DFT results

Q: What does HSE06 hybrid DFT give for a (11-20)-oriented surface of Br2INa (space group No. 194) (film thickness 6.9 Å)?
A: The VBM depth below vacuum is 6.66 eV.

Q: What does DFT (PBEsol) give for neutral antisite nickel on the tungsten sublattice in NiRu2W (space group No. 123) (relative to the pure elements, supercell of 32 atoms)?
A: The E_f is 1.20 eV.